First-principles data

According to ωB97X-D3(BJ), the pre-reactive complex for gas-phase ligand exchange between Ni(CH3)Cl and Al(CH3)3 to form Ni(CH3)2 and Al(CH3)2Cl (triplet) has a Ni-Cl distance (bond that the reaction breaks) of 2.15 Å, a Ni-Cl Mayer bond order (bond that the reaction breaks) of 0.99, a Al-C distance (bond that the reaction breaks) of 2.07 Å, a Al-C Mayer bond order (bond that the reaction breaks) of 0.68, a Ni-C distance (bond that the reaction forms) of 2.25 Å and a Ni-C Mayer bond order (bond that the reaction forms) of 0.46.
According to ωB97X-D3(BJ), the metathesis reaction NiHCl + SiH4 → NiH2 + SiH3Cl in the gas phase has a Ni-Cl distance (reacting bond in the first reactant) of 2.12 Å, a Ni-Cl Mayer bond order (reacting bond in the first reactant) of 0.98, a Hirshfeld charge on the Ni in the first reactant of 0.42 e, a Si-H distance (reacting bond in the second reactant) of 1.48 Å, a Si-H Mayer bond order (reacting bond in the second reactant) of 0.96 and a Hirshfeld charge on the Si in the second reactant of 0.29 e.
At the ωB97X-D3(BJ) level, an intermediate of the gas-phase insertion NiCl2 + SiF2 → Ni(SiClF2)Cl (triplet, with both the old and the new bonds) shows a Ni-Cl distance (bond that the reaction breaks) of 2.32 Å, a Ni-Cl Mayer bond order (bond that the reaction breaks) of 0.53, a Ni-Si distance (bond that the reaction forms) of 2.27 Å, a Ni-Si Mayer bond order (bond that the reaction forms) of 0.83, a Si-Cl distance (bond that the reaction forms) of 2.23 Å and a Si-Cl Mayer bond order (bond that the reaction forms) of 0.76.